Computed values

HSE06-D3(BJ)//r2SCAN+rVV10 with a CCSD(T) cluster correction predicts that the reaction O-SiH2(NEt2)* + NH2 → O-SiH2(NEtCHMe)* + NH3 (hydrogen abstraction by a radical; following O-H* + SiH2(NEt2)2 → O-SiH2(NEt2)* + HNEt2; the grafted Si is bonded to one O of the surface) on (101)-oriented alpha-cristobalite SiO2 with a silanol number of 4.9 OH/nm2 (all single silanols) (simulation box cross-sectional area: 1.63 nm2) (remark: not checked against measurements; no other adsorption site was searched) has an energy change on reactant adsorption (adsorbed minus separated) of -0.06 eV.